DFT results

[LDA on r2SCAN+rVV10 geometries] a free-standing (001) film of 4 cation layers cut from polar orthorhombic (Pca21) HfO2, polar axis c, with 2 H2O taken up on each face and 1 × (H⁺ taken off on the positive face and H⁺ added on the negative face) per 26 Å² cell (remark: not checked against measurements; rough, as the bare film leaves this phase): energy change from the bare film (per cell, taking up H2O, negative if favorable) = -8.633 eV
[r2SCAN+rVV10] cubic-derived (Fm-3m) ZrO2 (111) film with 5 layers of metal ions and vacuum on both sides, H2O adsorbed on both faces, 4 per 45 Å² on each (remark: this method missed its lab check; the film left that phase as it relaxed, and what it became depends on the search; the bare film was held to its symmetry): energy change from the bare film (per H2O taken up, negative if favorable) = -1.288 eV
[LDA on r2SCAN+rVV10 geometries] free-standing (001) slab of polar orthorhombic (Pca21) Hf0.5Zr0.5O2 with 2 cation layers, polar axis ∥ c, alternating Hf/Zr planes, 2 × (O → 2 F) per face per 26 Å², +/− faces from as-cut P (remark: not checked against measurements; the film left that phase as it relaxed, and what it became depends on the search; rough, as the bare film leaves this phase): energy change from the bare film (per O replaced by 2 F, taking up HF and giving off H2O, negative if favorable) = -2.567 eV